DFT results

compound	space group	functional	remark	theoretical onset above band gap [eV]	onset of direct absorption at 10 per μm [eV]	direct absorption at 589 nm [per μm]	efficiency of an ideal solar cell 0.5 μm thick by direct absorption [%]
Cs$_2$AuF$_6$	C2/m	r2SCAN shifted to the HSE06 gap	-	0.06	4.67	0.00	3.1
Cs$_2$KScSb$_2$	Ibam	r2SCAN+rVV10 shifted to the HSE06 gap	-	0.02	2.28	7.2	26.3
HoCrO$_4$	I4$_1$22	r2SCAN+U shifted to the HSE06 gap	4f levels left out	0.36	2.35	0.00	9.2
FrK2Au3Bi2	R-3m	r2SCAN shifted to the HSE06 gap+SOC	-	0.12	1.62	38	27.3
Ca$_3$CdSe$_4$	P4/mmm	r2SCAN+rVV10 shifted to the HSE06 gap	-	0.29	3.39	0.34	16.0
Cs$_2$Cu$_2$ThSe$_4$	C2/m	r2SCAN+rVV10 shifted to the HSE06 gap	-	0.47	3.23	1.1	15.9
LiMnIrO$_6$	C2	r2SCAN shifted to the HSE06 gap	-	0.04	0.87	29	25.1
Bi$_2$MnPdO$_6$	R3	r2SCAN+U shifted to the HSE06 gap	-	0.09	1.50	52	30.4
CsCuSc$_2$S$_4$	Cmcm	r2SCAN shifted to the HSE06 gap	-	0.12	2.83	1.9	20.0
TlWH2Cl8	P-1	r2SCAN+U+rVV10 shifted to the HSE06 gap	-	0.28	2.64	0.00	14.3
Na$_2$MgSn	P6$_3$/mmc	r2SCAN shifted to the HSE06 gap	-	0.42	1.42	51	3.1
K2NpS4	I4/mmm	r2SCAN+rVV10 shifted to the HSE06 gap	-	0.35	1.37	22	24.2
Ba$_2$NiTcO$_6$	R$\bar{3}$m	r2SCAN+U shifted to the HSE06 gap	-	0.08	1.38	0.00	18.5
Cs$_4$ScNp$_3$S$_8$	R$\bar{3}$m	r2SCAN+rVV10 shifted to the HSE06 gap	-	0.04	1.99	15	31.0
V$_2$O$_3$F	Amm2	r2SCAN+U shifted to the HSE06 gap	-	0.18	2.15	2.2	18.5
SrAg$_2$SiSe$_2$S$_2$	C2	r2SCAN shifted to the HSE06 gap	-	1.36	3.37	0.12	5.8
Ca$_3$CeNp$_2$N$_6$	C2/m	r2SCAN shifted to the HSE06 gap	-	0.01	1.51	24	33.4
Na$_4$Tl$_3$AgO$_8$	C2/m	r2SCAN shifted to the HSE06 gap	-	0.11	2.45	0.00	18.1
Mg$_3$Ga$_2$Cr$_{12}$Se$_{24}$	I$\bar{4}$m2	r2SCAN shifted to the HSE06 gap	-	0.32	2.02	12	23.7
hexagonal Bi$_2$Ge$_2$Te$_5$	-	r2SCAN+rVV10 shifted to the HSE06 gap	-	0.09	1.34	130	28.5
KCuZrS$_3$	Cmcm	r2SCAN shifted to the HSE06 gap	-	0.05	2.59	2.6	28.4
RbAuGa$_2$Br$_8$	P$\bar{3}$	r2SCAN+rVV10 shifted to the HSE06 gap	-	0.72	4.12	0.00	2.5
CuV5O12	C2	r2SCAN+U shifted to the HSE06 gap	-	0.04	1.87	16	28.9
Ba2PbIrO6	C2/m	r2SCAN shifted to the HSE06 gap	-	0.11	1.29	8.9	27.4